Relaxed structures from a DFT study of HCOO adsorbed on Ir(211) precovered with 12.8 F per nm²

They can include metastable forms and reference structures, such as a clean host or a free molecule. Learned potentials proposed many of the starting structures, and made any amorphous part.

A slab (CF14HIr72O2), relaxed in rev-vdW-DF2 with the first 36 atoms held:
90
Lattice="10.5678 0 0 -2.1136 10.3543 0 0 0 25" pbc="T T F"
Ir 9.511 0.863 6
Ir 7.397 2.589 6
Ir 5.284 4.314 6
Ir 3.17 6.04 6
Ir 1.057 7.766 6
Ir -1.057 9.492 6
Ir 3.523 0 6.788
Ir 1.409 1.726 6.788
Ir -0.705 3.451 6.788
Ir 7.75 5.177 6.788
Ir 5.636 6.903 6.788
Ir 3.523 8.629 6.788
Ir 5.988 0.863 7.575
Ir 3.875 2.589 7.575
Ir 1.761 4.314 7.575
Ir -0.352 6.04 7.575
Ir 8.102 7.766 7.575
Ir 5.988 9.492 7.575
Ir 0 0 8.363
Ir 8.454 1.726 8.363
Ir 6.341 3.451 8.363
Ir 4.227 5.177 8.363
Ir 2.114 6.903 8.363
Ir 0 8.629 8.363
Ir 2.466 0.863 9.151
Ir 0.352 2.589 9.151
Ir 8.806 4.314 9.151
Ir 6.693 6.04 9.151
Ir 4.579 7.766 9.151
Ir 2.466 9.492 9.151
Ir 7.045 0 9.938
Ir 4.932 1.726 9.938
Ir 2.818 3.451 9.938
Ir 0.705 5.177 9.938
Ir -1.409 6.903 9.938
Ir 7.045 8.629 9.938
Ir 9.489 0.844 10.732
Ir 7.381 2.568 10.732
Ir 5.27 4.29 10.733
Ir 3.172 6.015 10.701
Ir 1.046 7.756 10.68
Ir -1.079 9.486 10.705
Ir 1.403 1.707 11.505
Ir 9.857 3.444 11.504
Ir 7.743 5.169 11.507
Ir 5.625 6.889 11.501
Ir 3.497 8.601 11.478
Ir 1.39 10.329 11.501
Ir 5.975 0.85 12.343
Ir 3.889 2.565 12.347
Ir 1.771 4.31 12.299
Ir -0.347 6.047 12.328
Ir 8.097 7.776 12.306
Ir 5.973 9.501 12.338
Ir 2.093 6.882 13.006
Ir -0.009 8.606 13.017
Ir 0.041 0.05 13.053
Ir 8.497 1.792 13.056
Ir 6.392 3.507 13.058
Ir 4.268 5.226 13.052
Ir 2.484 0.822 13.804
Ir 0.39 2.624 13.791
Ir 8.845 4.364 13.797
Ir 6.715 6.086 13.793
Ir 4.526 7.777 13.811
Ir 2.447 9.435 13.813
Ir 4.835 1.574 14.625
Ir 2.748 3.363 14.594
Ir 0.809 5.207 14.572
Ir -1.398 7.01 14.58
Ir 6.958 8.54 14.598
Ir 4.834 10.249 14.604
F 8.214 1.465 15.1
F 6.117 3.156 15.094
F 4.038 4.899 15.122
F 8.198 10.115 15.108
F 2.144 0.289 15.628
F 0.05 2.248 15.643
F 6.401 5.681 15.648
F 8.613 4.087 15.684
O 3.943 7.392 15.774
O 2.136 8.779 15.757
F 0.17 6.673 15.932
F 5.837 0.665 16.245
F 3.708 2.433 16.202
F 1.607 4.392 16.244
F 8.187 7.625 16.235
F 5.866 9.297 16.22
C 2.935 7.955 16.299
H 2.724 7.693 17.35

A slab (CF14HIr72O2), relaxed in rev-vdW-DF2 with the first 36 atoms held:
90
Lattice="10.5678 0 0 -2.1136 10.3543 0 0 0 25" pbc="T T F"
Ir 9.511 0.863 6
Ir 7.397 2.589 6
Ir 5.284 4.314 6
Ir 3.17 6.04 6
Ir 1.057 7.766 6
Ir -1.057 9.492 6
Ir 3.523 0 6.788
Ir 1.409 1.726 6.788
Ir -0.705 3.451 6.788
Ir 7.75 5.177 6.788
Ir 5.636 6.903 6.788
Ir 3.523 8.629 6.788
Ir 5.988 0.863 7.575
Ir 3.875 2.589 7.575
Ir 1.761 4.314 7.575
Ir -0.352 6.04 7.575
Ir 8.102 7.766 7.575
Ir 5.988 9.492 7.575
Ir 0 0 8.363
Ir 8.454 1.726 8.363
Ir 6.341 3.451 8.363
Ir 4.227 5.177 8.363
Ir 2.114 6.903 8.363
Ir 0 8.629 8.363
Ir 2.466 0.863 9.151
Ir 0.352 2.589 9.151
Ir 8.806 4.314 9.151
Ir 6.693 6.04 9.151
Ir 4.579 7.766 9.151
Ir 2.466 9.492 9.151
Ir 7.045 0 9.938
Ir 4.932 1.726 9.938
Ir 2.818 3.451 9.938
Ir 0.705 5.177 9.938
Ir -1.409 6.903 9.938
Ir 7.045 8.629 9.938
Ir 9.488 0.858 10.703
Ir 7.381 2.577 10.727
Ir 5.269 4.299 10.735
Ir 3.158 6.022 10.726
Ir 1.051 7.739 10.708
Ir -1.067 9.48 10.686
Ir 1.397 1.692 11.5
Ir 9.846 3.427 11.498
Ir 7.74 5.18 11.507
Ir 5.627 6.899 11.512
Ir 3.503 8.612 11.502
Ir 1.381 10.343 11.496
Ir 5.943 0.881 12.291
Ir 1.785 4.268 12.278
Ir -0.342 6.041 12.299
Ir 8.101 7.781 12.335
Ir 5.982 9.487 12.3
Ir 3.864 2.578 12.377
Ir -0.022 8.606 13.014
Ir 8.431 10.331 13.013
Ir 8.477 1.761 13.051
Ir 6.391 3.517 13.059
Ir 4.274 5.234 13.058
Ir 2.143 6.938 13.056
Ir 2.428 0.822 13.808
Ir 0.353 2.559 13.789
Ir 8.852 4.36 13.815
Ir 6.721 6.092 13.806
Ir 4.608 7.82 13.801
Ir 2.423 9.494 13.79
Ir 0.682 5.079 14.526
Ir 4.837 10.298 14.533
Ir 4.849 1.561 14.629
Ir 2.668 3.346 14.623
Ir -1.28 6.856 14.602
Ir 7.018 8.8 14.621
F 8.206 1.463 15.138
F 6.109 3.167 15.104
F 3.984 4.891 15.098
F 1.891 6.617 15.144
F 2.016 0.328 15.621
F -0.009 2.074 15.623
F 4.272 7.424 15.647
F 2.008 9.043 15.615
F 6.4 5.758 15.681
F -1.729 8.56 15.664
O 8.535 4.002 15.835
F 5.914 0.592 16.217
F 3.725 2.418 16.18
F 1.468 4.213 16.229
F 6.45 8.959 16.442
O 9.082 6.105 16.503
C 8.68 4.911 16.7
H 8.457 4.638 17.743

A slab (CF14HIr72O2), relaxed in rev-vdW-DF2 with the first 36 atoms held:
90
Lattice="10.5678 0 0 -2.1136 10.3543 0 0 0 25" pbc="T T F"
Ir 9.511 0.863 6
Ir 7.397 2.589 6
Ir 5.284 4.314 6
Ir 3.17 6.04 6
Ir 1.057 7.766 6
Ir -1.057 9.492 6
Ir 3.523 0 6.788
Ir 1.409 1.726 6.788
Ir -0.705 3.451 6.788
Ir 7.75 5.177 6.788
Ir 5.636 6.903 6.788
Ir 3.523 8.629 6.788
Ir 5.988 0.863 7.575
Ir 3.875 2.589 7.575
Ir 1.761 4.314 7.575
Ir -0.352 6.04 7.575
Ir 8.102 7.766 7.575
Ir 5.988 9.492 7.575
Ir 0 0 8.363
Ir 8.454 1.726 8.363
Ir 6.341 3.451 8.363
Ir 4.227 5.177 8.363
Ir 2.114 6.903 8.363
Ir 0 8.629 8.363
Ir 2.466 0.863 9.151
Ir 0.352 2.589 9.151
Ir 8.806 4.314 9.151
Ir 6.693 6.04 9.151
Ir 4.579 7.766 9.151
Ir 2.466 9.492 9.151
Ir 7.045 0 9.938
Ir 4.932 1.726 9.938
Ir 2.818 3.451 9.938
Ir 0.705 5.177 9.938
Ir -1.409 6.903 9.938
Ir 7.045 8.629 9.938
Ir 9.5 0.842 10.728
Ir 7.396 2.567 10.701
Ir 5.275 4.3 10.686
Ir 3.15 6.034 10.696
Ir 1.041 7.753 10.721
Ir -1.07 9.47 10.739
Ir 3.507 0.007 11.502
Ir 1.403 1.721 11.508
Ir 9.845 3.435 11.497
Ir 7.718 5.163 11.499
Ir 5.626 6.871 11.5
Ir 3.511 8.605 11.495
Ir 5.991 0.86 12.299
Ir 3.884 2.596 12.345
Ir 1.759 4.311 12.297
Ir -0.4 6.059 12.294
Ir 6.013 9.451 12.294
Ir 8.094 7.753 12.384
Ir 6.319 3.425 13.01
Ir 4.211 5.154 13.012
Ir 2.14 6.925 13.037
Ir 0.053 0.056 13.059
Ir 8.485 1.767 13.053
Ir 0.055 8.693 13.076
Ir 2.501 0.932 13.81
Ir 0.379 2.634 13.792
Ir 8.764 4.319 13.784
Ir 6.652 6 13.806
Ir 4.579 7.732 13.792
Ir 2.498 9.527 13.807
Ir 0.602 5.106 14.525
Ir 4.878 10.237 14.539
Ir 5.102 1.708 14.613
Ir 2.78 3.618 14.614
Ir 6.896 8.52 14.629
Ir 9.095 6.743 14.651
F 8.22 1.428 15.124
F 8.235 10.056 15.103
F 1.929 6.532 15.177
O -0.099 8.405 15.172
F 0.031 2.242 15.637
F 4.574 3.425 15.648
F 8.353 3.869 15.609
F 6.252 5.511 15.622
F 4.217 7.266 15.631
F 2.215 0.666 15.707
O 1.967 9.068 15.769
C 0.842 8.597 16.041
F -0.42 5.77 16.24
F 7.97 7.592 16.195
F 5.745 9.366 16.219
F 5.299 1.123 16.432
F 2.189 3.797 16.428
H 0.612 8.329 17.082
